Calculated properties

compound  system  theory  remark  result
hydroxylated m-HfO₂(-111) slab with 2.3 singly coordinated and 2.3 bridge-bonded OH groups per nm² of surface  surface Hf atom (bonded to 6 O, and to O of the adsorbate; 2.0 Å below the adsorbate-free surface's top heavy atom; one of 2 alike) beside intact adsorbed Hf(OMe)4, adsorbed at a surface density of 0.76 × 10¹⁴ per cm²  r²SCAN ΔSCF on r²SCAN+rVV10 geometries  its lab check passed, but had no case like this; a bond of the surface opens; less sure for a transition metal in a compound  E_B(Hf 4f7/2) − E_B(substrate Hf 4f7/2) 0.05 eV; initial-state component of the Hf 4f7/2 binding energy shift with respect to the substrate line -0.01 eV; ΔBE_final(Hf 4f7/2) vs. substrate peak 0.06 eV
α-cristobalite SiO2(101) with 4.9 single silanols per nm²  Hf atom (in C9H24HfN3; bonded to 3 N, and to 2 O of the surface) of the adsorbed product of the step O-H* + Hf(NEtMe)4 → O-Hf(NEtMe)3* + HNEtMe, coverage 0.61 per nm²  HSE06 ΔSCF on r²SCAN+rVV10 geometries  not checked against measurements; the product may have lower forms; less sure for a transition metal in a compound  Hf 4f7/2 binding energy shift relative to Hf bonded to 4 N in gas-phase Hf(NEtMe)4 0.79 eV
clean β-Si₃N₄(0001) surface  Hf atom (bonded to 9 N of the surface) of the adsorbed product of the step HfCl3* → HfCl2* + Cl* (earlier: HfCl4 dissociates at its bond to Cl), adsorbed at a surface density of 0.67 × 10¹⁴ per cm²  HSE06 ΔSCF on r²SCAN+rVV10 geometries  not checked against measurements; the surface is metastable, as it has a lower form; the product may have lower forms; less sure, as electrons probably drifted into a level that the hole pulls down; less sure for a transition metal in a compound  ΔBE(Hf 4f7/2) vs. gas-phase HfCl₄ (reference Hf bonded to 4 Cl) -2.06 eV
chlorine-passivated Si(100)-2×1 surface with a single Cl on every dimer atom  Hf atom (in F4Hf; bonded to 4 F, and to Cl of the surface) of reacted HfF4 (turned into ClF4Hf (with Cl from the slab, on Si)), adsorbed at a surface density of 0.85 × 10¹⁴ per cm²  r²SCAN ΔSCF on r²SCAN+rVV10 geometries  not checked against measurements; other products may be lower; less sure, as electrons probably drifted into a level that the hole pulls down; less sure for a transition metal in a compound  ΔBE(Hf 4f7/2) vs. gas-phase HfF₄ (reference Hf bonded to 4 F) -2.26 eV; final-state contribution to the Hf 4f7/2 core-level shift relative to Hf bonded to 4 F in gas-phase HfF₄ -2.04 eV